indium tantalum sulfide In<sub>3</sub>TaS<sub>4</sub> in I-43m, (100) surface plane
functional: r2SCAN+rVV10
IE (semilocal DFT): 6.29 eV
electron affinity (semilocal DFT): 4.10 eV